Simulation summary

Within OFR2, a neutral Pd vacancy in Rh2PdSn [I4/mmm] (32-atom cell) is found to have a density of states within about 0.4 eV of the Fermi energy of 1.069 states/eV per atom.
Ti$_2$CrMoC$_4$ [P-1] was studied in PBEsol, where its density of states within about 0.4 eV of the Fermi energy equals 0.398 states/eV per atom and its highest spin moment of any atom equals 0.906 Bohr magnetons.
Within r2SCAN+D3(BJ)-ATM+SOC, neutral Zn$_{\mathrm{Cu}}$ (site 3 of 4) in Cu$_9$ZnGa$_2$ [P4/mmm] (48-atom cell) is found to have a density of states within about 0.4 eV of the Fermi energy of 0.269 states/eV per atom.
Neutral V$_{\mathrm{Ga}}$ (next to 6 Hf and 8 Pd) in HfPd$_3$Ga$_2$ [P-3m1] (36-atom cell) was studied in r²SCAN, where its density of states within about 0.4 eV of the Fermi energy equals 0.418 states/eV per atom.
Within r2SCAN+SOC, neutral V$_{\mathrm{Mo}}$ in BaMo$_6$Te$_8$ [R-3] (30-atom cell) (remark: doubtful: the average over energy may be far from the value at the Fermi level itself, and can even change the other way) is found to have a density of states within about 0.4 eV of the Fermi energy of 0.358 states/eV per atom.
Within r2SCAN+rVV10, neutral V$_{\mathrm{Co}}$ in CoNi$_3$Cu$_4$ [Cmm2] (32-atom cell) is found to have a density of states within about 0.4 eV of the Fermi energy of 0.811 states/eV per atom, a spin polarization near the Fermi level of -56.53 %, a net μ$_{spin}$ per cell of 11.63 Bohr magnetons and a highest spin moment of any atom of 2.032 Bohr magnetons.
Within r²SCAN, Ag substituting for Pt (next to 12 Pt) in MoPt4 [I4/mmm] (2.78% Ag) is found to have a density of states within about 0.4 eV of the Fermi energy of 0.916 states/eV per atom.
Within PBEsol, HfCrCo [Amm2] is found to have a density of states within about 0.4 eV of the Fermi energy of 1.121 states/eV per atom.
Ni$_{\mathrm{Co}}$ (site 2 of 3) in RhCo$_6$ [I4/mmm] (1 in 30) was studied in MS0, where its density of states within about 0.4 eV of the Fermi energy equals 0.776 states/eV per atom, its spin polarization near the Fermi level equals -38.19 %, its net μ$_{spin}$ per cell equals 55.96 Bohr magnetons and its highest spin moment of any atom equals 1.897 Bohr magnetons.
Within HSE03, P$_{\mathrm{Se}}$ (site 5 of 7) in Y$_4$ScSe$_7$ [Cm] (1 in 21) is found to have a density of states within about 0.4 eV of the Fermi energy of 0.134 states/eV per atom.
Vanadium at the Si position in Ir$_3$Si [I4/mcm] (1 in 8) was studied in r²SCAN, where its density of states within about 0.4 eV of the Fermi energy equals 0.520 states/eV per atom.
Within BEEF-vdW, NbPt$_5$Cu$_2$ [C2/m] is found to have a density of states within about 0.4 eV of the Fermi energy of 0.617 states/eV per atom.
Ti$_4$CN$_3$ [P2/c] was studied in PBEsol, where its density of states within about 0.4 eV of the Fermi energy equals 0.350 states/eV per atom, its arithmetic mean of the Voigt and Reuss shear moduli equals 204.5 GPa, its polycrystalline Young's modulus (Hill) equals 497.2 GPa, its Poisson's ratio (Voigt–Reuss–Hill average) equals 0.215, its aggregate compressional wave velocity V$_P$ equals 10.22 km s⁻¹ and its aggregate shear-wave velocity V$_S$ equals 6.154 km s⁻¹.
Within PBEsol, Sb substituting for Sn in La4Sn3 [I-43d] (1 in 12) is found to have a density of states within about 0.4 eV of the Fermi energy of 0.720 states/eV per atom.
Ba$_2$AuIn$_3$Al$_4$ [P-4m2] was studied in r²SCAN, where its density of states within about 0.4 eV of the Fermi energy equals 0.348 states/eV per atom.
Fe$_8$Pt [I4/mmm] was studied in AM05, where its density of states within about 0.4 eV of the Fermi energy equals 0.807 states/eV per atom, its spin polarization near the Fermi level equals -19.41 % and its highest spin moment of any atom equals 2.658 Bohr magnetons.